First-principles data

optPBE-vdW predicts that ZnHg₃Se₂Te₂ in R3m, rhombohedral has a formation energy of -0.18 eV/atom.
PET-MAD-S 1.6 (machine-learned potential) predicts that In2Ga3AlSb6 in P3m1 has a formation energy of -0.21 eV/atom.
PET-OMat-S (machine-learned potential) predicts that ZnAu₂Ni in Fm3̄m, cubic has a formation energy of -0.11 eV/atom.
DFT-HSE06 predicts that SrC2 in P42/mnm (remark: doubtful: it includes the strain energy of another functional's geometry) has a formation energy of 0.00 eV/atom. In experiments on SrC2 (tetragonal, I4/mmm), the formation enthalpy is -84.5 kJ/mol (298 K).
DFT-r2SCAN predicts that HfZr3Ag2 in P4mm has a formation energy of -0.11 eV/atom.
BEEF-vdW gives MoRb₂H₄Br₂ in I4/mmm, tetragonal a formation energy of -0.32 eV/atom.
AM05 gives GaHf₂Sb₃ in P4̄m2, tetragonal (remark: doubtful: it includes the strain energy of another functional's geometry) a formation energy of -0.51 eV/atom.
SCAN gives Y₂MgS₃ in P3̄m1, trigonal (remark: doubtful: it includes the strain energy of another functional's geometry) a formation energy of -2.09 eV/atom.
DFT-r2SCAN predicts that TaNa₃SeS₃ in Cm, monoclinic has a formation energy of -1.28 eV/atom.
PET-OMat-S (machine-learned potential) predicts that SnCd₃S₄ in I4̄2m, tetragonal has a formation energy of -0.51 eV/atom.
DFT-HSE06 predicts that Cd₂RbBO₃BrCl in R3, rhombohedral has a formation energy of -1.76 eV/atom.
DFT-r2SCAN predicts that Nb₃Sr₂KO₁₀ in P4/mmm, tetragonal has a formation energy of -3.05 eV/atom.
DFT-HSE06 predicts that GaCdCuS₃ in Cm, monoclinic (remark: doubtful: it includes the strain energy of another functional's geometry) has a formation energy of -0.70 eV/atom.
PET-OMat-S+D3(BJ) (machine-learned potential) gives Rb₄SnGe₃Sb₂Bi₂ in Cm, monoclinic a formation energy of -0.20 eV/atom.
mBEEF predicts that copper germanium telluride in Imm2, orthorhombic (remark: doubtful: it includes the strain energy of another functional's geometry) has a formation energy of -0.15 eV/atom. When Cu2GeTe3 (phase not stated) is measured, the formation enthalpy is -92 kJ/mol, or -0.159 eV/atom (298 K, EMF).
DFT-r2SCAN gives IrPtGe in F-43m a formation energy of -0.31 eV/atom.
DFT-PBEsol predicts that IrV₅ in Cmmm, orthorhombic has a formation energy of -0.31 eV/atom.
PET-OMat-S (machine-learned potential) predicts that VCsSe₂ in C2/c, monoclinic has a formation energy of -0.98 eV/atom.
MACE-MPA-0 (machine-learned potential) predicts that BeSr₃N₂O in P4/mmm, tetragonal has a formation energy of -1.43 eV/atom.
DFT-r2SCAN gives Au₃Ag₃Fr₂S₄ in P1̄, triclinic a formation energy of -0.56 eV/atom.
DFT-r2SCAN gives PbK₂STe in P2₁/m, monoclinic a formation energy of -1.02 eV/atom.
LAK gives MgTi2Cr in P4/mmm a formation energy of 0.20 eV/atom.
DFT-HSE06 gives NbTaSc₂O₈ in P1̄, triclinic a formation energy of -3.26 eV/atom.
PET-OMAD-S (machine-learned potential) predicts that Zn₂HgMg₂Te₅ in R3m, rhombohedral has a formation energy of -0.50 eV/atom.
vdW-DF-cx predicts that CsBrCl2 in R-3m has a formation energy of -1.49 eV/atom.
WC gives Ba2SrPbSe4 in P2/m (remark: doubtful: it includes the strain energy of another functional's geometry) a formation energy of -1.68 eV/atom.
DFT-HSE06 gives CoBa₂Si in R3m, rhombohedral a formation energy of 0.05 eV/atom.
SevenNet-l3i5+D3(BJ) (machine-learned potential) gives Ga₂CdSiO₆ in P3̄m1, trigonal a formation energy of -1.67 eV/atom.
DFT-PBEsol gives Sc₂SrBaS₆ in Cm, monoclinic a formation energy of -1.81 eV/atom.
PET-OMAD-S (machine-learned potential) predicts that Cu2HgSiSe4 in I-42m has a formation energy of -0.28 eV/atom.
DFT-r2SCAN gives HfTa₂C₂Si in I4mm, tetragonal a formation energy of -0.41 eV/atom.
SevenNet-0 (machine-learned potential) predicts that GaSiO3 in P-31m has a formation energy of -2.05 eV/atom.